Simulation summary

- rhombohedral ordered CdS₀.₇₅Te₀.₂₅ in R3m, no. 160, Cl_S (site 2 of 3), 1 in 12: GGA-PBEsol ΔE_sub 0.39 eV
- trigonal ordered In₀.₇₅Ga₀.₂₅P₀.₂₅As₀.₇₅ in P3m1, no. 156, Te_As (next to 3 Ga and 1 In), 1 in 12: MS0 (remark: doubtful: it includes the strain energy of another functional's geometry) ΔE_sub 0.52 eV
- orthorhombic Mo₁₂PtGe₃ in Pmmm, no. 47, Sn_Ge (site 2 of 2), 1 in 6: PET-MAD-S 1.6 (machine-learned potential) ΔE_sub 0.89 eV
- tetragonal Pt₅NiP in P4/mmm, no. 123, Zn_Ni, 1 in 4: PET-OMat-S (machine-learned potential) ΔE_sub -1.41 eV
- monoclinic CuAlSeTe in Cc, no. 9, P_Te, 1 in 10: PET-OMAD-S (machine-learned potential) ΔE_sub 0.04 eV
- cubic Ti₃Ni in Pm-3n, no. 223, Hf_Ti, 1 in 24: vdW-DF3-opt2 (remark: doubtful: it includes the strain energy of another functional's geometry) ΔE_sub 0.29 eV
- tetragonal Pd₂AgSe₄ in I4₁/amd, no. 141, Au_Ag, 1 in 4: rev-vdW-DF2 (remark: doubtful: it includes the strain energy of another functional's geometry) ΔE_sub 0.11 eV
- orthorhombic Mg₂Cd₄SeTe₅ in Pmm2, no. 25, Li_Mg (site 2 of 2), 1 in 4: PET-OMat-S (machine-learned potential) ΔE_sub 0.66 eV
- tetragonal NbNi₂Si₂ in I4/mmm, no. 139, Co_Ni, 1 in 10: DFT-LDA (remark: doubtful: it includes the strain energy of another functional's geometry) ΔE_sub 0.18 eV
- tetragonal zirconium monosulfide (ZrS) in P4/nmm, no. 129, Au_Zr, 1 in 16: SCAN+rVV10 (remark: doubtful: it includes the strain energy of another functional's geometry) ΔE_sub 2.38 eV
- D03 Cu₃Al, Mg_Al, 1 in 8: r2SCAN+SOC (remark: doubtful) ΔE_sub 0.58 eV
- tetragonal zinc gallium sulfide (ZnGa₂S₄) in P-42m, no. 111, As_S, 1 in 16: HSE ΔE_sub 2.01 eV